optB86b-vdW run on D019 YAl3 in P63/mmc finished: lattice constant a = 6.289 Å, lattice constant c = 4.562 Å; vs lab value: a = 6.299, c = 4.584 Å (hexagonal, low-temperature)